| Crystal | Symmetry | Theory | Static dielectric constant | measured |
|---|---|---|---|---|
| wurtzite AlP | P63mc | r2SCAN | 9.6 | AlP (zincblende, F-43m): static permittivity = 9.9 |